Computed values

We ran DFT (r2SCAN) on Co2N4Sr5 (P4/ncc) and found that its elastic constant (C11) is 90.4 GPa, its elastic constant (C12) is 40.8 GPa, its elastic constant (C13) is 38.2 GPa, its elastic constant (C33) is 109 GPa, its elastic constant (C44) is 26.7 GPa and its elastic constant (C66) is 31.9 GPa.
When C24H21F2NO3 (P1) is calculated with r2SCAN+rVV10, the elastic constant (C11) is 16.9 GPa, the elastic constant (C12) is 11.3 GPa, the elastic constant (C13) is 12.3 GPa, the elastic constant (C22) is 24.9 GPa, the elastic constant (C23) is 9.7 GPa and the elastic constant (C33) is 35.0 GPa.
We ran r2SCAN+U on AlFeO6Y2 (P2_1/c) and found that its elastic constant (C46) is -3.3 GPa.
We ran DFT (r2SCAN) on FO3PRb2 (Pnma) and found that its elastic constant (C44) is 10.7 GPa, its elastic constant (C55) is 13.8 GPa and its elastic constant (C66) is 5.8 GPa.